First-principles data

According to r2SCAN on r2SCAN+rVV10 geometries, a C atom (in C8H21HfN2O2; bonded to 2 H, O and C; one of 2 alike) of the adsorbed product of the step O-Hf(NEtMe)3* + glycol → O-Hf(NEtMe)2(OCH2CH2OH)* + HNEtMe (earlier: Hf(NEtMe)4 binds at O-H and loses NEtMe as HNEtMe) on α-cristobalite SiO2(101) surface with 4.9 single silanol groups per nm² (surface coverage 0.61 nm⁻²) (remark: the product may have lower forms) has a ground-state Bader charge of C of 0.61 e, a Bader charge on C in the core-hole state, including the charge of the hole of -0.54 e, a gain in QTAIM electron population of the adsorbate due to the core hole (exaggerates the charge transfer) of 0.11 and a CLS_max − CLS_min for C 1s over like atoms (initial state) of 0.10 eV.
At the r2SCAN on r2SCAN+rVV10 geometries level, a C atom (in CH3; bonded to 3 H, and to 3 Ru of the surface) of the adsorbed product of the step SiMe3* → SiMe2* + Me* (earlier: SiMe3(NMe2) dissociates at its bond to NMe2) on bare Ru(0001) (coverage 0.99 per nm²) (remark: the product may have lower forms) shows a ground-state Bader charge of C of -0.42 e, a Bader charge on C in the core-hole state, including the charge of the hole of -1.20 e and a gain in QTAIM electron population of the adsorbate due to the core hole (exaggerates the charge transfer) of 0.74.
At the r2SCAN on r2SCAN+rVV10 geometries level, a C atom (bonded to 4 F) of intact adsorbed CF4 on bare (0001) surface of α-Al2O3 (surface coverage 0.73 nm⁻²) shows a ground-state Bader charge of C of 2.61 e.
According to r2SCAN on r2SCAN+rVV10 geometries, a C atom (in CHO2; bonded to H and 2 O) of reacted HCOOH (split into CHO2 (on Si) and H (on Si)) on bare Si(100), with buckled dimers (p(2×2)) (coverage 0.85 per nm²) (remark: other products may be lower) has a ground-state Bader charge of C of 1.63 e.
At the r2SCAN on r2SCAN+rVV10 geometries level, a C atom (in C4H12NSi; bonded to 3 H and Si; C-Si 1.91 Å) of reacted SiMe3(NMe2) (split into C4H12NSi (on Mo) and CH3 (on Mo)) on pristine Mo(110) (surface coverage 0.89 nm⁻²) (remark: other products may be lower) shows a ground-state Bader charge of C of -0.74 e, a Bader charge on C in the core-hole state, including the charge of the hole of -1.39 e and a gain in QTAIM electron population of the adsorbate due to the core hole (exaggerates the charge transfer) of 0.64.
According to r2SCAN on r2SCAN+rVV10 geometries, a C atom (bonded to 2 H, C and I) of intact adsorbed EtI on a-HfO2 with OH coverage of 6.7 nm⁻² (surface coverage 0.84 nm⁻²) (remark: one small patch, and a learned potential made the glass) has a ground-state Bader charge of C of -0.18 e, a Bader charge on C in the core-hole state, including the charge of the hole of -1.09 e and a gain in QTAIM electron population of the adsorbate due to the core hole (exaggerates the charge transfer) of 0.13.